Mg5Ag6Au in Immm by r2SCAN meta-GGA => optical reflectivity R at 450 nm 73 %, optical reflectivity R at 550 nm 64 %, optical reflectivity R at 633 nm 75 %, optical reflectivity R at 650 nm 78 %